First-principles data

Q: What does r2SCAN ΔSCF give for the phosphorus-sulfur pair (P$_\text{Si}$–S$_\text{C}$) in 4H-silicon carbide (4H polytype, charge +1, on the Si site with 4 C at 1.88 to 1.89 Å and the C site with 4 Si at 1.88 to 1.90 Å, atom: P with 3 C at 1.81 Å and 3 Si at 2.47 to 2.48 Å, part of the defect) (remark: such values missed their lab check, which had only other elements)?
A: The ΔE$_B$(P 2p) relative to P_Si (q = +1) is -1.75 eV, the initial-state contribution to the P 2p core-level shift relative to substitutional P on the Si site in charge state +1 is -1.48 eV and the final-state contribution to the P 2p core-level shift relative to P on the Si site in charge state +1 is -0.27 eV.

Q: What does r2SCAN ΔSCF give for the cadmium-hydrogen pair (Cd$_\text{In}$–H$_\text{i}$) in indium phosphide (InP) (charge 0, atom: P with 1 H at 1.41 Å and 3 In at 2.57 Å, 1.4 Å from the defect) (remark: such values missed their lab check, which had only other elements; one k-point can split like atoms by about 0.3 eV)?
A: The change in phosphorus 2p binding energy from its perfect-crystal value is 0.66 eV, the initial-state term of ΔE$_B$(P 2p) (defective minus perfect crystal) is 0.39 eV and the final-state term of the P 2p CLS (referenced to the defect-free bulk) is 0.27 eV.

Task: estimate the HSE06 ΔSCF on r2SCAN geometries result for the magnesium-sulfur pair (Mg$_\text{Ga}$–S$_\text{P}$) in gallium phosphide (GaP) (charge 0, atom: P with 3 Ga at 2.32 to 2.34 Å and 1 Mg at 2.45 Å, 2.5 Å from the defect) (remark: such values missed their lab check, which had only other elements; one k-point can split like atoms by about 0.3 eV).
Answer: change in phosphorus 2p binding energy from its perfect-crystal value -0.54 eV